{"formula": "InGaSSe", "case": "sheet, -1% biaxial strain in its plane", "xc": "DFT (PBEsol)", "remark": "doubtful", "IP [eV]": 5.62}
{"formula": "SnSSe", "case": "two-dimensional (2D) nanosheet, fixed TiSSe cell", "xc": "DFT-LDA", "remark": "doubtful", "IP [eV]": 4.88}
{"formula": "bismuth telluroiodide", "case": "two-dimensional (2D) nanosheet, under an in-plane biaxial strain of -0.75%", "xc": "DFT (PBE)", "remark": "doubtful", "IP [eV]": 5.61}
{"formula": "BiAsSe2Te", "case": "sheet, on the lattice of BiSbSe2Te", "xc": "DFT (PBE)", "remark": "doubtful", "IP [eV]": 5.78}